Calculations on In₃AlN₄ [Pm] (+1.5% biaxial strain parallel to (001)) with DFT (r2SCAN) yield an electron effective mass of 0.10 m₀.